Simulation summary

[PBEsol] ordered Hf0.4Zr0.6N in I4/mmm, #139: elastic constant C33 = 616.1 GPa, elastic constant C44 = 129.5 GPa, Poisson's ratio (Voigt–Reuss–Hill average) = 0.243, aggregate compressional wave velocity VP = 7.095 km/s, transverse elastic wave velocity in the polycrystal = 4.133 km/s, θD^el = 602.4 K
[PBEsol] Pt4AuCu in P4/mmm, #123: elastic constant C33 = 276.6 GPa, elastic constant C44 = 72.79 GPa, Poisson's ratio (Voigt–Reuss–Hill average) = 0.390, aggregate compressional wave velocity VP = 4.060 km/s, transverse elastic wave velocity in the polycrystal = 1.725 km/s, θD^el = 236.8 K
[PBEsol] Sc4ZrN4 in I4/m, #87: elastic constant C33 = 351.1 GPa, elastic constant C44 = 121.9 GPa, Poisson's ratio (Voigt–Reuss–Hill average) = 0.213, aggregate compressional wave velocity VP = 8.531 km/s, transverse elastic wave velocity in the polycrystal = 5.149 km/s, θD^el = 727.5 K
[PBEsol] BeCd2HgTe4 in I-42m, #121: elastic constant C33 = 61.55 GPa, elastic constant C44 = 24.43 GPa, max. Γ phonon freq. (computed cell) = 435.9 cm⁻¹, enthalpy of mixing ΔH_mix from the I-42m end members BeCd3Te4 and BeHg3Te4 = 0.626 meV/atom, Poisson's ratio (Voigt–Reuss–Hill average) = 0.323, aggregate compressional wave velocity VP = 3.312 km/s
[PBEsol] Pt7Pd2 in P-31m, #162: elastic constant C33 = 391.6 GPa, elastic constant C44 = 58.96 GPa, Poisson's ratio (Voigt–Reuss–Hill average) = 0.382, aggregate compressional wave velocity VP = 4.319 km/s, transverse elastic wave velocity in the polycrystal = 1.890 km/s, θD^el = 258.2 K
[HSE06] NaLiMnBr4 in I-4, #82: elastic constant C33 = 9.37 GPa, elastic constant C44 = 4.52 GPa, maximum spin magnetic moment on a single atom = 4.569 Bohr magnetons, Poisson's ratio (Voigt–Reuss–Hill average) = 0.342, aggregate compressional wave velocity VP = 2.054 km/s, transverse elastic wave velocity in the polycrystal = 1.008 km/s
[HISS] Ba2AuSb in P4/mmm: elastic constant C33 = 62.85 GPa, elastic constant C44 = 16.68 GPa, Poisson's ratio (Voigt–Reuss–Hill average) = 0.259
[PBEsol] WRuNi2 in P4/mmm, #123: elastic constant C33 = 412.7 GPa, elastic constant C44 = 177.5 GPa, Poisson's ratio (Voigt–Reuss–Hill average) = 0.296, aggregate compressional wave velocity VP = 5.946 km/s, transverse elastic wave velocity in the polycrystal = 3.200 km/s, θD^el = 460.0 K